{"compound": "hydroxylated monoclinic HfO2(-111), with 2.3 terminal OH and 2.3 bridging OH per nm²", "system": "surface O atom (bonded to 3 Hf, and to Hf of the adsorbate; 1.4 Å below the adsorbate-free surface's top heavy atom) beside reacted HfBr4 (split into Br3Hf (on Hf and O) and Br (on Hf)), coverage 0.76 per nm²", "method": "HSE06 ΔSCF on r2SCAN+rVV10 geometries", "remark": "its lab check passed, but had no case like this; other products may be lower", "O 1s core-level binding energy (CLBE, from the surface's pre-adsorption vacuum level, aligned to one measured peak) [eV]": 535.50, "E_B(O 1s) − E_B(substrate O 1s) [eV]": 0.30}